Calculated properties

Cd4TaNbO9 (No. 158)
functional: BEEF-vdW
electron effective mass: 0.40 mₑ

Ag2CdSiS3Te (No. 6)
functional: PBEsol
electron effective mass: 0.14 mₑ